Simulation summary

Task: estimate the DFT-PBE result for the AlCu2Ti (110) surface in #99 (d_slab = 4.1 Å).
Answer: surface formation energy 1.44 J m⁻²

Task: estimate the r2SCAN+rVV10 result for a hafnium-on-tantalum substitution in C15 TaV2 (1 of 8 replaced) (remark: doubtful).
Answer: near-Fermi-level density of states (DOS, window half-width ≈ 0.4 eV) 1.118 states/eV per atom